First-principles data

## Li2 Sn2 Zn1 in #141
r²SCAN results
reflectance at 450 nm: 57 %
reflectance at 550 nm: 52 %
reflectance at 633 nm: 52 %
reflectance at 650 nm: 52 %